{"formula": "double perovskite cesium silver antimony bromide", "sg": "Fm-3m", "xc": "LAK", "mean atomic volume [Å³/atom]": 36.7}